First-principles data

When ThNi4Al (space group Cmmm) is calculated with r2SCAN, the E_form is -0.52 eV/atom.